DFT results

According to HSE06 at r2SCAN's lattice, a substitutional silicon impurity at the nitrogen site in GaN (charge state 0, Cs symmetry, close to C3v) has a mean Si–Ga distance (defect Si to 4 Ga neighbours) of 2.243 Å.